Calculations on Pb3Ge2 [R-3m] with rVV10 yield a formation energy from the elements of 0.20 eV atom⁻¹.
With WC, we obtain for CoRu [R-3m, #166] (on the lattice of CoFe) a computed band gap of 0.00 eV.